Simulation summary

Br3HgRb in Pm-3m, on the lattice of CsHgBr3; DFT (r2SCAN); mean NN distance: 3.037 Å; mean distance between the rubidium site and the 12 closest atoms: 3.966 Å
Al5Cu2Ir2Ni in Cm, +3% biaxial strain in the (010) plane, other dimensions held; DFT (r2SCAN); mean NN distance: 2.499 Å; d_min(Cu–first shell): 2.549 Å; longest Cu bond length in the first coordination shell: 2.888 Å
cinnabar-type HgSe, +3.6% shear strain between [11-20] and [1-100]; r²SCAN+D3(BJ) (remark: doubtful: two programs disagree under rev-vdW-DF2); mean NN distance: 2.526 Å; d_min(Se–first shell): 2.525 Å; longest Se bond length in the first coordination shell: 2.531 Å
IrLiSnTi in F-43m, on the lattice of LiHfIrSn; DFT (PBEsol); mean NN distance: 2.765 Å; mean distance between the titanium site and the 8 closest atoms: 2.765 Å
CoLiNi2 in P4/mmm, on the lattice of CoNi2Zn; DFT (PBEsol); mean NN distance: 2.430 Å; mean distance between the lithium site and the 12 closest atoms: 2.548 Å
GaSTeTl in P3m1, +3% biaxial strain in the (0001) plane, other dimensions held; r²SCAN+D3(BJ); mean NN distance: 2.633 Å; d_min(Tl–first shell): 2.621 Å; longest Tl bond length in the first coordination shell: 2.859 Å
Ir5MnV2 in Amm2, on the lattice of Ta2Ir5Mn; DFT (r2SCAN) (remark: doubtful); mean NN distance: 2.719 Å; mean distance between the vanadium site and the 12 closest atoms: 2.762 Å
PbGe3O8 in C2/m, +1.6% uniaxial strain along [010], other dimensions held; DFT (r2SCAN); mean NN distance: 1.925 Å; d_min(Pb–first shell): 2.134 Å; longest Pb bond length in the first coordination shell: 2.146 Å
dolomite-type C2CdMgO6 in R-3, -4.5% uniaxial strain along [11-20], other dimensions held; DFT (r2SCAN); mean NN distance: 1.454 Å; d_min(Mg–first shell): 2.012 Å; longest Mg bond length in the first coordination shell: 2.064 Å
S2Se4V2W in P3m1, +3% shear strain between [11-20] and [1-100]; r²SCAN+D3(BJ); mean NN distance: 2.445 Å; d_min(W–first shell): 2.413 Å; longest W bond length in the first coordination shell: 2.441 Å
CdLaPS in R-3m, on the lattice of LaZnPS; DFT (PBEsol); mean NN distance: 2.649 Å; mean distance between the cadmium site and the 4 closest atoms: 2.635 Å
Se4TiW in P2/m, on the lattice of HfWSe4; r²SCAN+rVV10; mean NN distance: 2.561 Å; mean distance between the titanium site and the 6 closest atoms: 2.569 Å